DFT results

- CH3CH2OH adsorbed on Rh(111) precovered with 1.9 acac per nm², 1.57 nm² cell, acac: acetylacetonate: rev-vdW-DF2 (remark: this method missed its lab check on clean surfaces) adsorption energy E_ads (negative = bound) -0.91 eV
- O3* on Cl-precovered Ir(111), 7.8 Cl nm⁻², surface cell area 1.03 nm²: r²SCAN+rVV10//rev-vdW-DF2 (remark: the same calculation in rev-vdW-DF2 missed its lab check on clean surfaces; an adsorbed state may be short-lived; only a state on top of the layer, and a chemisorbed one may have been missed; it may split as it lands; the search may have missed a lower arrangement of the layer) adsorption energy E_ads (negative = bound) -0.27 eV
- SiH2I2 adsorbed on Ru/Si-terminated CsCl-type RuSi(110) precovered with 2.1 tmm per nm², 0.97 nm² cell, tmm: trimethylenemethane: r²SCAN+rVV10//rev-vdW-DF2 (remark: the same calculation in rev-vdW-DF2 missed its lab check on clean surfaces; the surface itself rearranges; the layer rearranges into a higher form than its reference, and a lower one may exist; it may split as it lands) adsorption energy E_ads (negative = bound) -1.47 eV, change in adsorbate binding energy from the clean surface (positive = weakened, negative = strengthened) 0.61 eV
- N2 on α-cristobalite SiO2 (101) with 4.9 F per square nanometre, molecular adsorption, coverage 0.61 nm⁻²: HSE06-D3//r²SCAN+rVV10 (remark: not checked against measurements) adsorption energy (negative if bound) -0.15 eV
- adsorbed N2O on Ru(0001) bearing 0.6 preadsorbed 4-isopropyltoluene (p-cymene) molecules per nm², 1.59 nm² cell, cymene: p-cymene: optB88-vdW//rev-vdW-DF2 (remark: the same calculation in rev-vdW-DF2 missed its lab check on clean surfaces) adsorption energy E_ads (negative = bound) -1.31 eV
- Cu(Me-amd) adsorbed on Al/Cu-terminated θ-CuAl2(101), Me-amd: N,N'-dimethylacetamidinate: r²SCAN+rVV10//rev-vdW-DF2 (remark: the same calculation in rev-vdW-DF2 missed its lab check) adsorption energy E_ads (negative = bound) -5.46 eV, energy of formation from Cu(s), CH4(g), NH3(g) and H2(g) 3.05 eV
- O2 adsorbed on bare TiC(100), coverage 0.82 per nm², intact: vdW-DF2 (remark: the same calculation in r2SCAN+rVV10 missed its lab check; at best metastable, as a reacted form is lower in r2SCAN+rVV10) adsorption energy (negative if bound) -1.21 eV
- N2O adsorbed on Mo(110) precovered with 3.6 PF3 per nm², 1.12 nm² cell: RPBE//rev-vdW-DF2 (remark: the same calculation in rev-vdW-DF2 missed its lab check on clean surfaces; an adsorbed state may be short-lived; only a state on top of the layer, and a chemisorbed one may have been missed; it may split as it lands) adsorption energy E_ads (negative = bound) -0.02 eV
- MoOBr adsorbed on Mo/Si-terminated tetragonal MoSi2(110): r²SCAN+rVV10//rev-vdW-DF2 (remark: the same calculation in rev-vdW-DF2 missed its lab check) adsorption energy E_ads (negative = bound) -5.43 eV, energy of formation from Mo(s), HBr(g), H2O(g) and H2(g) -2.23 eV
- Ru(EtCp)2 adsorbed on fluorinated rutile SnO2(110), with 4.7 terminal F and 4.7 bridging F per nm², coverage 0.78 per nm², intact: RPBE-D3//r²SCAN+rVV10 (remark: not checked against measurements; the gap nearly closes, so it's sensitive to the cell and method; depends on the slab's thickness) adsorption energy (negative if bound) -1.88 eV
- acetylacetone (enol) adsorbed on GaAs(100)-(2×2), ending in As dimers with one H each, coverage 0.78 per nm², intact: HSE06-D3//r²SCAN+rVV10 (remark: not checked against measurements) adsorption energy (negative if bound) -0.72 eV
- BuSH adsorbed on bare monoclinic HfO2(-111), molecular adsorption, coverage 0.76 nm⁻²: r²SCAN+rVV10 (remark: not checked against measurements) adsorption energy (negative if bound) -1.34 eV